Calculated properties

Crystal  Symmetry  Case  Theory  Remark  Result  expt.
Au3Ga2Al  -  slab model of the (001) surface, thickness ≈ 10 Å, indexed as {001} in the underlying tetragonal cell  PBEsol  doubtful  density of states within about 0.2 eV of the Fermi level 0.254 states/eV per atom  -
tetragonal K2AuBr4  No. 123  neutral V_Br defect, calculated in a cell of 28 atoms  r2SCAN+D3(BJ)  -  density of states within about 0.4 eV of the Fermi level 0.260 states/eV per atom  -
rutile tin(IV) oxide  -  -  BLYP+SOC  -  calculated widest gap near the Fermi level 1.157 eV; calculated gap between filled and empty levels 1.157 eV  band gap = 3.7 eV (n-type)
tetragonal Na3CoO2  No. 136  Li_Na defect (11-fold site), 1/24 substitution  GW (G0W0@r2SCAN)  -  calculated widest gap near the Fermi level 1.513 eV; calculated gap between filled and empty levels 1.513 eV  -
monoclinic ordered Cd0.8Hg0.2Te  No. 8  (010) face, t_film = 9.2 Å  HSE06  -  electron affinity 3.74 eV  -
tetragonal HfMoO4  No. 141  neutral Mo_Hf defect, calculated in a cell of 24 atoms  TASK  -  net spin moment of the cell 10.01 μB; largest spin moment on one atom 1.950 μB  -
orthorhombic VPd11  No. 65  (010) face, t_film = 11.6 Å  HSE06  -  calculated band gap 0.00 eV  -
monoclinic Cd4SnSe5  No. 12  neutral V_Cd defect (site 1 of 2), calculated in a cell of 30 atoms  LDA  -  density of states within about 0.4 eV of the Fermi level 0.254 states/eV per atom  -
KTlO  C2/m  (010) surface, 7.2 Å film  MACE-MPA-0 (machine-learned potential)  -  surface energy 0.24 J/m²  -
tetragonal Y2IrSi2  No. 127  (100) face, t_film = 9.7 Å  optB88-vdW  doubtful: it includes the strain energy of another functional's geometry  surface energy 1.66 J/m²  -
tetragonal Cu3AlTe4  No. 121  -  r2SCAN  -  lattice constant a 5.909 Å; lattice constant c 11.99 Å  -
orthorhombic ordered Zr1.5Ti0.5Ge  No. 42  -  MACE-MPA-0 (machine-learned potential)  -  shear modulus (Hill average) 67.50 GPa; Young's modulus (Hill average) 168.7 GPa; highest zone-centre vibration of the computed cell 201.4 cm⁻¹; energy of mixing from Zr2Ge and Ti2Ge in the I4/mcm structure 33.68 meV/atom; Poisson's ratio (Hill average) 0.250; longitudinal speed of sound in a polycrystal 5.483 km/s  -
monoclinic SnGeBi2Se5  No. 8  Sb_Sn defect, 1/4 substitution  HSE06  doubtful: the k-mesh, or the interpolation on it, may be too coarse  calculated widest gap near the Fermi level 0.626 eV  -
PtAg2Cu3  R3m  -  r2SCAN  -  lattice constant a 2.738 Å; lattice constant c 39.35 Å; density 11.72 g/cm³; mean distance to the nearest neighbour 2.624 Å; shortest distance between two atoms 2.489 Å  -
rhombohedral ordered Mg0.25Cd0.75S0.25Te0.75  No. 160  neutral V_Cd defect (next to 1 S and 3 Te), 32-atom supercell, elemental reference states  LDA  doubtful: it includes the strain energy of another functional's geometry  formation energy 3.00 eV  -
orthorhombic CdIn2SnAs2P2  No. 42  -  TASK  -  calculated band gap 1.02 eV  -
monoclinic InGa2P2Sb  No. 8  (010) face, t_film = 4.1 Å  SCAN+rVV10  -  ionization potential 5.44 eV  -
orthorhombic La2RuFeSi4  No. 38  -  OFR2  -  density of states within about 0.4 eV of the Fermi level 0.565 states/eV per atom  -
half-Heusler HfRuSb  -  -  HSE06  doubtful: it includes the strain energy of another functional's geometry  formation energy -0.68 eV per atom  -
monoclinic CdSnSiO5  No. 15  Al_Si defect, 1/4 substitution  HLE17  -  net spin moment of the cell 0.999 μB; largest spin moment on one atom 0.254 μB  -
tetragonal ordered BeSe0.5Te0.5  No. 122  -  PBEsol  -  elastic Debye temperature 382.3 K  -
orthorhombic LuFeO3  No. 62  (100) face, t_film = 5.5 Å  PBEsol+DMFT  -  largest lasting moment of a d shell in the paramagnet 4.645 μB; largest instantaneous moment of a d shell 4.678 μB  -
triclinic Y3RhSi3  No. 2  Ge_Si defect (next to 1 Rh, 1 Si and 7 Y), 1/12 substitution  HSE06  -  substitution energy -0.15 eV  -
tetragonal Pd3Ge  No. 140  Ag_Pd defect (13-fold site), 1/24 substitution  r2SCAN  -  lattice constant a 5.445 Å; lattice constant c 8.081 Å; mean distance from the doped site to its 13 nearest neighbours 2.841 Å; change in volume per atom 0.606 %  -
hexagonal close-packed elemental ruthenium  -  Cu_Ru defect, 4.17% Cu doping, +1.6% biaxial strain in the (0001) plane  optB88-vdW  -  density of states within about 0.4 eV of the Fermi level 0.882 states/eV per atom  -
tetragonal nickel monoaluminide  No. 141  neutral O_i defect, calculated in a cell of 36 atoms  HSE06  -  density of states within about 0.4 eV of the Fermi level 0.176 states/eV per atom  -
monoclinic TbHO2  -  (010) face, t_film = 3.6 Å  PBEsol  -  ionization potential 2.45 eV  -
Hf3ZrC2  R-3m  V substituting for Hf, 1 in 12  HSE06  -  density of states within about 0.4 eV of the Fermi level 0.445 states/eV per atom  -
hexagonal Zr6PdSe2  No. 189  -  PBEsol  -  lowest optical phonon at the zone centre (negative if imaginary) 91.45 cm⁻¹  -
monoclinic NaLa2RuO6  No. 14  Rh_Ru defect, 1/4 substitution  optB88-vdW  not the ground state; doubtful: the moment doesn't fit the electron count, so bands are partly filled on this k-mesh  net spin moment of the cell 10.66 μB; largest spin moment on one atom 1.784 μB  -
tetragonal digallium pentatelluride  No. 87  -  HSE06  -  lattice constant a 8.104 Å; lattice constant c 6.917 Å; density 5.684 g/cm³; mean distance to the nearest neighbour 2.700 Å; mean distance from Ga to its 4 nearest neighbours 2.648 Å  a = 7.913, c = 6.848 Å (tetragonal), density = 5.85 g/cm³ (tetragonal)
monoclinic Zr2Mo3Si4  No. 14  (010) face, t_film = 10.1 Å  AM05  -  work function 3.36 eV  -